DFT results

1. CuMg6ZnO8 (P4/mmm): r²SCAN nearest neighbours (Cu–O) 2.08 Å, nearest neighbours (Mg–O) 2.08 Å, nearest neighbours (Zn–O) 2.11 Å
2. V12MoAl3 (Pmmm): r²SCAN nearest neighbours (V–V) 2.26 Å, nearest neighbours (V–Al) 2.66 Å, nearest neighbours (V–Mo) 2.67 Å
3. Bi2Ca2Zn (Cmc21, no. 36): r2SCAN+rVV10 nearest neighbours (Zn–Bi) 2.78 Å, nearest neighbours (Ca–Bi) 3.17 Å
4. AgLa2NaSe4 (P2/m, no. 10): r2SCAN+rVV10 nearest neighbours (Ag–Se) 2.96 Å, nearest neighbours (La–Se) 2.99 Å, nearest neighbours (Na–Se) 2.99 Å